Computed values

| Crystal | System | Method | Remark | Desorption energy of the etch product [eV] |
|---|---|---|---|---|
| amorphous AlF3 | reaction Al(CO)2* + 3 F* → Al vacancy + AlF3(CO)2(g) at a top Al atom (originally bonded to 5 F), 1.39 nm² cell | ωB97M-V//r2SCAN+rVV10 | not checked against measurements; a state may be metastable; one site of one small amorphous model | 3.11 |
| clean Y2O3(111), bixbyite (D5_3) structure | reaction Y(OCH3)3* + 3 H* (on O) → Y vacancy holding 3 H + Y(OCH3)3(g) at a top Y atom (originally bonded to 5 O), 1.94 nm² slab cell | RPBE//r2SCAN+rVV10 | not checked against measurements | 4.33 |
| fluorinated monoclinic HfO2(-111), with 18.3 F per nm² | reaction Hf(py)* + 4 F* → Hf vacancy + HfF4(py)(g) (py = pyridine) at a top Hf atom (originally bonded to 6 F; already out on the surface, 6.3 Å from its lattice site), in a rebuilt form of the surface, 1.31 nm² cell | ωB97M-V//r2SCAN+rVV10 | not checked against measurements; the surface has many rebuilt forms, and lower ones may exist; the surface is metastable, as it has a lower form | 3.21 |
| (001) SnF4 surface | reaction Sn(PEt3)2* + 4 F* → Sn vacancy + SnF4(PEt3)2(g) at a top Sn atom (originally bonded to 6 F), 1.65 nm² slab cell | RPBE//r2SCAN+rVV10 | not checked against measurements; a state may be metastable | 0.39 |
| fluorinated (110)-oriented rutile SnO2 with a surface fluorine concentration of 9.3 atoms nm⁻² | reaction Sn(DME)* + 4 F* → Sn vacancy + SnF4(DME)(g) (DME = 1,2-dimethoxyethane) at a top Sn atom (originally bonded to 5 O and 1 F), 1.29 nm² slab cell | rev-vdW-DF2//r2SCAN+rVV10 | not checked against measurements; a state may be metastable; sensitive to the slab's thickness | 2.58 |
| β-ZrF4(100) with one added ZrF4 unit | reaction Zr(N2H4)* + 4 F* → ZrF4(N2H4)(g) at the added Zr atom (originally bonded to 6 F), 1.54 nm² cell | ωB97M-V//r2SCAN+rVV10 | not checked against measurements | 3.19 |
| (110) ZnF2 surface | reaction Zn(N2H4)* + 2 F* → Zn vacancy + ZnF2(N2H4)(g) at a top Zn atom (originally bonded to 5 F), 1.65 nm² slab cell | r2SCAN+rVV10 | not checked against measurements | 5.28 |
| fivefold-coordinated site on GaF3(01-12) | reaction Ga(DME)* + 3 F* → Ga vacancy + GaF3(DME)(g) (DME = 1,2-dimethoxyethane) at a top Ga atom (originally bonded to 5 F), 2.01 nm² slab cell | RPBE//r2SCAN+rVV10 | not checked against measurements | 1.43 |
| m-HfO2(-111) chlorinated to 9.2 Cl per nm² | reaction Hf(tfac)3* + Cl* → Hf vacancy + HfCl(tfac)3(g) (tfac = trifluoroacetylacetonate) at a top Hf atom (originally bonded to 4 O and 3 Cl), 1.31 nm² slab cell | HSE06-D3(BJ)//r2SCAN+rVV10 | not checked against measurements; crowded by its periodic images; includes the strain of a crowded layer; may include a rearrangement of the surface | 2.14 |